Simulation summary

G₀W₀@r²SCAN predicts that the barium calcium beryllium oxide Ba2CaBeO4 in P21/c has a calculated band gap by G0W0 of 5.15 eV.

G₀W₀@r²SCAN gives Ba12Ga3AlTe2O24 in Amm2 a calculated band gap by G0W0 of 4.53 eV.

G₀W₀@r²SCAN gives LiZn8GaSe2S8 in P2/m a calculated band gap by G0W0 of 2.99 eV.

G₀W₀@r²SCAN predicts that the lanthanum aluminum oxide La3AlO6 in Cmc21 has a calculated band gap by G0W0 of 6.87 eV.

G₀W₀@r²SCAN gives LiRa2PO2N2 in Cmc21 a calculated band gap by G0W0 of 4.31 eV.

G₀W₀@r²SCAN predicts that RaBa(O2)2 in Pnma has a calculated band gap by G0W0 of 5.38 eV.

G₀W₀@r²SCAN gives BaSrNF in R3m a calculated band gap by G0W0 of 2.79 eV.

G₀W₀@r²SCAN predicts that the barium beryllium oxide Ba3BeO4 in R-3c has a calculated band gap by G0W0 of 4.75 eV.

G₀W₀@r²SCAN predicts that the potassium sodium bismuth oxide KNa2BiO4 in P2/c has a calculated band gap by G0W0 of 3.20 eV.

G₀W₀@r²SCAN predicts that K2MgO2 in Ibam has a calculated band gap by G0W0 of 5.39 eV.

G₀W₀@r²SCAN gives Ba2PF in R-3m a calculated band gap by G0W0 of 2.09 eV.

G₀W₀@r²SCAN gives Ge5O(AsO4)6 in R-3 (atoms: as cut) a calculated band gap by G0W0 of 6.11 eV.